Calculated properties

formula, case, functional, remark, new O-H bond length in the product [Å]
amorphous SiO2 with 4.1 OH per nm², "etch step (*O)SiF3 + H2(g) → *OH + SiHF3(g) (H2 breaking the last Si-O back bond; once the site has reacted with 2 HF), at the Si that starts bonded to F at 1.56, F at 1.57, F at 1.57 and O at 1.60 Å, whose 1.60 Å bond breaks, 1.45 nm² cell", r²SCAN+rVV10, "one patch of a glass that a learned potential made; one site of one small amorphous model; the surface is metastable, as it has a lower form", 0.97